Calculated properties

## the reaction CO* → C* + O* on Mo(110) precovered with 7.1 CO per nm², 1.12 nm² cell
harmonic transition-state theory on optB88-vdW//rev-vdW-DF2 results
remark: the same calculation in rev-vdW-DF2 missed its lab check on clean surfaces' barriers; the barrier may be too high, as the path starts above the reactants' lowest state; any barrier to entering the layer is left out
log10(sr) at 300 °C, with sr the reactive sticking coefficient without blocking by the layer: -0.5